- AuPd4Sn (C2/m, #12), (110) facet, slab thickness = 7.1 Å: r2SCAN+D3(BJ)+SOC work function φ 4.73 eV
- Ta4SnC2P (P-6m2), (11-20) surface, 6.5 Å film: PBEsol work function φ 4.23 eV
- ordered Hf0.6Zr0.4C (I4/mmm, #139), (110) facet, slab thickness = 6.9 Å: r²SCAN work function φ 3.77 eV
- Pd3Pt4Sb (I4/mmm, #139), (100) facet, slab thickness = 4.0 Å: PBEsol work function φ 5.31 eV
- AgPd (P-6m2, #187), (11-20) facet, slab thickness = 5.6 Å: optB88-vdW work function φ 4.97 eV
- Co2PtNi2, (110) film, about 7 Å thick (on the ordered crystal's own axes), with Mn for the outermost Pt: PBEsol work function φ 4.65 eV
- AuGaZr (Pnma, #62), (010) facet, slab thickness = 8.0 Å: HISS work function φ 4.24 eV
- Pt3Sn4 (C2/m, #12), (001) facet, slab thickness = 5.4 Å: HSE12s work function φ 4.61 eV
- PtSc, (110)-oriented film, approximately 14 Å thick, with Ir on the outermost Pt sites: GAM work function φ 3.71 eV
- Ge2C (I41/amd), (110) surface, 14.7 Å film: r²SCAN work function φ 5.13 eV
- As2LaNiRu (P4/nmm, #129), (100) facet, slab thickness = 8.5 Å: LDA work function φ 4.25 eV
- Au3Mg2Y3Zn (Amm2, #38), (010) facet, slab thickness = 19.5 Å: HSE06 work function φ 3.36 eV